Simulation summary

Task: estimate the r2SCAN meta-GGA result for orthorhombic CuKMnSSe2 [Cmcm].
Answer: magnetisation μ_0M 0.28 T and P(E_F) 73 %

Task: estimate the r2SCAN meta-GGA result for RuPt6Zn [P4/mmm].
Answer: magnetisation μ_0M 0.37 T and P(E_F) 3 %

Q: What does r2SCAN+rVV10 give for triclinic IrSe6V2 [P-1]?
A: The magnetisation μ_0M is 0.090 T and the P(E_F) is -20 %.

Q: What does r2SCAN meta-GGA give for cubic AlNi6Sc12 [Im-3]?
A: The magnetisation μ_0M is 0.071 T and the P(E_F) is -23 %.

Task: estimate the r2SCAN+rVV10 result for CdInPuBr6 [P-31c].
Answer: magnetisation μ_0M 0.18 T

Task: estimate the r2SCAN meta-GGA result for tetragonal FeRh2Zr3 [P4/mmm].
Answer: magnetisation μ_0M 0.12 T and P(E_F) 18 %

Task: estimate the r2SCAN+U result for orthorhombic FeO7SbYb2 [Imma].
Answer: magnetisation μ_0M 0.18 T

Q: What does r2SCAN+U give for rhombohedral Br6LiNa2Pu [R3]?
A: The magnetisation μ_0M is 0.19 T.